Simulation summary

According to PBEsol ΔSCF on r2SCAN+rVV10 geometries, a surface O atom (bonded to 2 Hf, and to Mg of the adsorbate; 0.7 Å below the adsorbate-free surface's top heavy atom; one of 2 alike) beside the adsorbed product of the step O-H* + MgCp2 → O-Mg(C5H5)* + CpH on hydroxylated m-HfO2(001) slab with 7.6 bridge-bonded OH per nm² of surface (θ = 0.95 nm⁻²) (remark: its lab check passed, but had no case like this; the product may have lower forms) has an EB(O 1s) (adsorbate-free surface E_vac = 0, calibrated to one experimental line) of 534.91 eV and an EB(O 1s) − EB(substrate O 1s) of -0.49 eV.
At the harmonic transition-state theory on optB88-vdW//rev-vdW-DF2 level, the HI(a) → H(a) + I(a) dissociation step on the Co/Si-terminated CoSi2(110) facet (remark: the same calculation in rev-vdW-DF2 missed its lab check on barriers) shows a base-10 logarithm of the forward reaction rate constant in s⁻¹ at 200 °C of 11.7, a base-10 logarithm of the forward reaction rate constant in s⁻¹ at 300 °C of 11.9, a base-10 logarithm of the forward reaction rate constant in s⁻¹ at 400 °C of 12.0, a base-10 logarithm of the per-site reverse rate constant in s⁻¹ at 300 °C and unit coverages of 2.6 and a log10 of the reactive sticking coefficient at 300 °C of 0.0.
At the r2SCAN+rVV10 level, the etch step (*O)2SiF2 + HF(g) + HF(g) → (*O)SiF3 + *OH + HF(g) (HF breaking the Si-O back bond, with a second HF as the proton's relay; once the site has reacted with 1 HF) on a-SiO2 slab carrying 1.4 free OH per nm² of surface (cleavage of the 1.59 Å bond of the Si initially coordinated by F at 1.58 and 1.58 Å and O at 1.59 and 1.61 Å, cell area 1.45 nm²) (remark: one patch of a glass that a learned potential made; one site of one small amorphous model; other bonds change too; the surface is metastable, as it has a lower form) shows a ZPE(TS) − ZPE(adsorbed reactant) of -0.09 eV and a ZPE correction to ETS (referenced to the separated reactants) of 0.07 eV.
At the DFT-r2SCAN level, a nearest-neighbor C_Si–Ga_Si pair in 4H-silicon carbide [P6_3mc] (4H, charge -1, sites Si[4 C, 1.89–1.90 Å] and Si[4 C, 1.88–1.89 Å]) (remark: such values missed their lab check) shows an initial-state chemical shift of the carbon 1s binding energy for one atom 1.0 Å from the centre of the defect, referenced to the perfect lattice of -0.06 eV, an initial-state chemical shift of the carbon 1s binding energy for one atom 1.5 Å from the centre of the defect, referenced to the perfect lattice of 3.11 eV, an initial-state chemical shift of the carbon 1s binding energy for one atom 2.2 Å from the centre of the defect, referenced to the perfect lattice of -1.01 eV, a C 1s ΔBE (initial state, defective minus perfect crystal, 2-atom average at 2.3 Å from the defect center) of 0.42 eV, a Si 2p ΔBE (initial state, defective minus perfect crystal, 4-atom average at 2.6 Å from the defect center) of -0.48 eV and an average initial-state C 1s core-level shift (CLS, binding-energy scale) from pristine bulk for 2 atoms in the shell 3.1 Å from the defect center, lower in value of the shell's 2 environments of -0.88 eV.